DFT results

crystal; space group; case; theory; result
ErAuCu4; F-43m; Hf at the Er position, 1/4 substitution; MACE-MPA-0 (machine-learned potential); substitution energy 0.52 eV
FeCu4Se2S2; Fmm2; -; hybrid DFT (HSE06); largest spin moment on one atom 3.549 μB
Ni3CuSn3; Cm; -; MACE-MPA-0 (machine-learned potential); energy of formation -0.10 eV/atom
FePdP; P4/nmm; (100) surface, 7.2-Å-thick slab; DFT (r2SCAN); net moment 0.77 μB/atom
BN; P-6m2; Au substituting for B (site 1 of 2), 5.56% Au; rVV10; "net spin moment of the cell 2 μB; largest spin moment on one atom 0.393 μB"
KHI2; I4/mcm; -; DFT-LDA; calculated smallest direct gap 3.461 eV
Hf2RuAl3; P6_3/mmc; -; SevenNet-0 (machine-learned potential); "shear modulus (Hill average) 40.00 GPa; Young's modulus (Hill average) 110.5 GPa; elastic constant C11 205.7 GPa; elastic constant C12 127.8 GPa; elastic constant C13 122.8 GPa; elastic constant C33 248.9 GPa"
La6CoTe2; P31m; neutral La vacancy (14-fold site), 27-atom cell; hybrid DFT (HSE06); density of states within about 0.4 eV of the Fermi level 0.760 states/eV per atom